When alpha-sodium cobalt oxide (temperature: 300) is calculated with Boltzmann equation in PET-MAD (on a structure that the potential relaxed and DFT didn't), the free path beyond which half of the heat is carried at 300 K by the Boltzmann equation in a learned potential is 51.5 nm.
When bismuth orthotantalate (C2/c, no. 15) (temperature: 300) is calculated with Boltzmann equation in PET-OMAD (on a structure that the potential relaxed and DFT didn't), the free path beyond which half of the heat is carried at 300 K by the Boltzmann equation in a learned potential is 7.5 nm.
We ran Boltzmann equation in PET-MAD (on a structure that the potential relaxed and DFT didn't) on PtGe2O6 (P-31m) (temperature: 300, grain: 20) and found that its free path beyond which half of the heat is carried at 300 K by the Boltzmann equation in a learned potential is 113.7 nm and its mean lattice thermal conductivity in grains of 20 nm at 300 K by the Boltzmann equation in a learned potential is 10.6 W/(m K).
When Li4BN5 (P4/mmm, no. 123) (temperature: 300) is calculated with Boltzmann equation in PET-MAD (on a structure that the potential relaxed and DFT didn't), the free path beyond which half of the heat is carried at 300 K by the Boltzmann equation in a learned potential is 12.1 nm.
We ran Boltzmann equation in PET-OMAD (on a structure that the potential relaxed and DFT didn't) on Sc2BaF8 (C2/m, no. 12) (temperature: 300) and found that its free path beyond which half of the heat is carried at 300 K by the Boltzmann equation in a learned potential is 6.1 nm.
We ran Boltzmann equation in PET-MAD (on a structure that the potential relaxed and DFT didn't) on MgCa3Si2 (P2_1/m, no. 11) (temperature: 300) and found that its free path beyond which half of the heat is carried at 300 K by the Boltzmann equation in a learned potential is 18.4 nm.
We ran Boltzmann equation in PET-MAD (on a structure that the potential relaxed and DFT didn't) on post-perovskite sodium trifluorozincate (Cmcm, no. 63) (temperature: 300) and found that its free path beyond which half of the heat is carried at 300 K by the Boltzmann equation in a learned potential is 4.9 nm.
We ran Boltzmann equation in PET-OMat (on a structure that the potential relaxed and DFT didn't) on Os2Fe4Ti3Si3 (I4/mmm, no. 139) (temperature: 300) and found that its free path beyond which half of the heat is carried at 300 K by the Boltzmann equation in a learned potential is 25.0 nm.
We ran Boltzmann equation in PET-MAD (on a structure that the potential relaxed and DFT didn't) on Al2Zn2Te5 (Imm2, no. 44) (temperature: 300, grain: 50) and found that its free path beyond which half of the heat is carried at 300 K by the Boltzmann equation in a learned potential is 87.0 nm and its mean lattice thermal conductivity in grains of 50 nm at 300 K by the Boltzmann equation in a learned potential is 2.6 W/(m K).
When Rh2AgNaO4 (P2/m, no. 10) (temperature: 300) is calculated with Boltzmann equation in PET-MAD (on a structure that the potential relaxed and DFT didn't), the free path beyond which half of the heat is carried at 300 K by the Boltzmann equation in a learned potential is 8.5 nm.
We ran Boltzmann equation in PET-MAD (on a structure that the potential relaxed and DFT didn't) on ReNaN2 (R3m, no. 160) (temperature: 300) and found that its free path beyond which half of the heat is carried at 300 K by the Boltzmann equation in a learned potential is 96.0 nm.
We ran Boltzmann equation in PET-MAD (on a structure that the potential relaxed and DFT didn't) on Ta2SrS4 (Pmm2, no. 25) (temperature: 300) and found that its free path beyond which half of the heat is carried at 300 K by the Boltzmann equation in a learned potential is 39.0 nm.